| formula | symmetry | system | theory | remark | result |
|---|---|---|---|---|---|
| CdMgZnO3 | Cmc21 | - | PBEsol+D3 | doubtful: it includes the strain energy of another functional's geometry | formation energy -1.73 eV per atom |
| TeAsCl | - | neutral tellurium monovacancy in a sheet, periodic cell with 36 atoms | GGA-PBEsol | doubtful | ionization energy 6.12 eV |
| Rh2ZnIn5 | P42/m | (001) surface, 7.1 Å film | r2SCAN+rVV10 | - | density of states within about 0.2 eV of the Fermi level 0.476 states/eV per atom |
| FeCoGaSi | F-43m | neutral Ga vacancy, 32-atom cell, from the pure elements | MS1 | doubtful: it includes the strain energy of another functional's geometry | formation energy 0.38 eV |
| monoclinic Mo₅S₃Se₇ | Cm | free-standing 2D crystal, 1-layer slab | r2SCAN+D3(BJ) | - | formation energy -0.76 eV per atom |
| rhombohedral Sc₄Co₂Cu(0001) surface | R3̄m | 21.1 Å thick | GGA-PBEsol | - | density of states within about 0.2 eV of the Fermi level 0.761 states/eV per atom |
| tetragonal La₄SbTe₇ | P4̄m2 | substitutional phosphorus impurity at the tellurium site (site 2 of 5), 1 in every 14 substituted | r²SCAN | - | lattice constant a 4.472 Å; lattice constant c 18.90 Å; mean distance from the doped site to its 8 nearest neighbours 3.220 Å; change in volume per atom -1.995 % |
| cubic HfWCr₄ | F4̄3m | neutral chromium monovacancy, 24-atom supercell, referenced to the pure elements | GGA-PBEsol | - | formation energy 2.71 eV |
| Heusler NbRu₂Al | - | substitutional magnesium impurity at the aluminum site, 1 in every 8 substituted | LDA | - | density of states within about 0.4 eV of the Fermi level 0.284 states/eV per atom |
| cubic LiTaCoAl(110) surface | F4̄3m | 16.6 Å thick | LDA | doubtful: it includes the strain energy of another functional's geometry | surface energy 2.48 J/m² |
| CaBi2TiO6 | R3 | - | r²SCAN | - | computed widest gap near the Fermi level 3.282 eV; computed gap between filled and empty levels 3.282 eV |
| tetragonal Ca₂Cu₄Si₃P | P4mm | neutral copper monovacancy (next to 2 P and 2 Si), 30-atom supercell, referenced to the pure elements | GGA-PBEsol | - | formation energy 1.05 eV |
| cubic PdNi₄In | F4̄3m | substitutional copper impurity at the nickel site, 3.12% Cu doping | BEEF-vdW | - | density of states within about 0.4 eV of the Fermi level 1.153 states/eV per atom |
| tetragonal Hf₄Mn | I4/m | neutral hafnium-on-manganese antisite defect, periodic cell with 25 atoms | WC | - | density of states within about 0.4 eV of the Fermi level 1.065 states/eV per atom |
| tetragonal ZrAu₂(110) surface | I4/mmm | 10.0 Å thick | r²SCAN | - | work function 4.38 eV |
| Na4SeS3 | P3m1 | - | SevenNet-0 (machine-learned potential) | - | volume 23.5 Å³ per atom |
| rhombohedral zirconium diselenide (ZrSe₂) | R3̄m | - | vdW-DF-cx | - | electron effective mass 0.41 electron masses |
| orthorhombic Hf₂AlSi₂ | Immm | - | r²SCAN | - | computed band gap 0.00 eV |
| rhombohedral BeCd₂ZnS₄(112̄0) surface | R3m | 9.6 Å thick | HSE | - | computed smallest direct gap 3.010 eV |
| Ba₃IrO₆ | - | (010)-oriented film, approximately 12 Å thick, indexed in the ordered unit cell, with Se on the outermost O sites | HSE | - | ionization energy 4.63 eV |
| hexagonal copper germanide (Cu₃Ge) | P6₃/mmc | (0001) surface, 12.5 Å thick | HSE | - | computed band gap 0.00 eV |
| tin (Sn) | - | (110)-oriented film, ca. 8 Å thick, outermost tin exchanged for germanium | BLYP | - | work function 3.71 eV |
| La3RhSe2 | - | (001) film, about 9 Å thick (on the ordered crystal's own axes), with Te for the outermost Se | HSE | - | computed band gap 0.00 eV |
| LaPtRhGe₂ | - | (100)-oriented film, approximately 8 Å thick, indexed in the ordered unit cell, with Ni on the outermost Pt sites | HSE | - | density of states within about 0.2 eV of the Fermi level 0.490 states/eV per atom |
| Pb3SeTe2 | Pmmn | (100) surface, 6.7 Å film | HSE03 | doubtful | work function 4.50 eV |
| half-Heusler TiPdGe | - | neutral germanium monovacancy, 48-atom supercell, referenced to the pure elements | GGA-PBEsol | - | formation energy 4.22 eV |
| monoclinic ZrTiSe₃Te | Pm | neutral tellurium-on-selenium antisite defect (site 4 of 6), periodic cell with 24 atoms | TM | - | density of states within about 0.4 eV of the Fermi level 0.327 states/eV per atom |
| Sr2Pt2Al3 | C2/m | (100) surface, 4.9 Å film | r2SCAN+SOC | doubtful | density of states within about 0.2 eV of the Fermi level 0.550 states/eV per atom |
| tetragonal ScPd₁₄Ag | P4/mmm | neutral interstitial oxygen atom, periodic cell with 32 atoms | r²SCAN | - | largest shift of a host atom 0.278 Å |
| monoclinic CdZn₇S₆Te₂ | Cm | neutral interstitial lithium atom, periodic cell with 32 atoms | r²SCAN | - | largest shift of a host atom 0.192 Å |
| RuZn₂Si | - | (101̄0)-oriented film, ~10 Å thick, indexed on the ordered crystal's axes | BEEF-vdW | doubtful | density of states within about 0.2 eV of the Fermi level 0.431 states/eV per atom |
| orthorhombic HfPtSi | Pnma | substitutional bismuth impurity at the silicon site, 1 in every 8 substituted | HSE | - | computed gap between filled and empty levels 0.000 eV |